With PET-OMat-S (machine-learned potential), we obtain for ordered In<sub>0.75</sub>Al<sub>0.25</sub>P (P-4m2, no. 115) an atomic volume of 24.9 Å^3/atom. With HSE06, we obtain for Ga<sub>2</sub>AlP<sub>3</sub> (Cm, no. 8) a calculated bandgap of 2.30 eV. With Stillinger-Weber (force field), we obtain for Cd<sub>6</sub>S<sub>5</sub>Te (P3m1, no. 156) (-2.25% biaxial strain in the (0001) plane) a strain energy of 11.27 meV/atom and an average in-plane normal stress (+ tensile, − compressive) of -3.221 GPa. With MEAM (force field), we obtain for MnFeCo<sub>3</sub>Ni<sub>3</sub> (P-4m2, no. 115) (+1.2% biaxial strain in the (001) plane) an atomic volume of 11.4 Å^3/atom. With PBE, we obtain for W<sub>3</sub>Zr<sub>2</sub>N<sub>5</sub> (R-3m, no. 166) (on the lattice of Nb3Zr2N5) an average DOS within approximately ±0.2 eV of the Fermi level of 0.480 states/eV per atom. Calculations on RbIn<sub>2</sub>FeF<sub>10</sub> (Pmma, no. 51) with PBE+U yield a max. atomic spin moment m<sub>s</sub> of 4.430 Bohr magnetons. Calculations on Cs<sub>4</sub>ZnCl<sub>6</sub> (Im-3m, no. 229) with LDA yield a hole effective mass (harmonic mean over directions) of 2.485 m_0. With PET-OMAD-S (machine-learned potential), we obtain for ordered Cs<sub>0.5</sub>Rb<sub>0.5</sub>H (P4/mmm, no. 123) an atomic volume of 28.5 Å^3/atom. Calculations on Ba<sub>2</sub>TaOsO<sub>6</sub> (P4/mmm, no. 123) with MACE-MPA-0 (machine-learned potential) yield a modulus of rigidity (Hill average) of 67.08 GPa, a Young's modulus E in the Hill approximation of 177.6 GPa, an elastic stiffness c11 of 248.6 GPa, an elastic stiffness c12 of 131.2 GPa, an elastic stiffness c13 of 123.3 GPa and an elastic stiffness c33 of 256.6 GPa. Calculations on rock-salt TaC (Fm-3m, no. 225) (-3% biaxial strain in the (001) plane) with PET-OMat-S (machine-learned potential) (remark: without LO-TO splitting) yield a highest-frequency Γ mode without LO–TO splitting of 615 cm-1. With PBE, we obtain for ordered PdGe<sub>0.25</sub>Si<sub>0.75</sub> (Pm, no. 6) (+1.2% biaxial strain in the (001) plane) an average DOS within approximately ±0.2 eV of the Fermi level of 0.250 states/eV per atom, a strain energy of 2.495 meV/atom and an average in-plane normal stress (+ tensile, − compressive) of 2.216 GPa. Calculations on HfSi<sub>3</sub>O<sub>8</sub> (C2, no. 5) (+0.8% uniaxial strain along [001]) with PBE yield a strain energy of 0.055 meV/atom and a uniaxial stress σ (positive in tension) of 0.295 GPa.